Computed values

Li6NI3 (P-3m1); MACE-MPA-0 (machine-learned potential); bulk modulus K: 27 GPa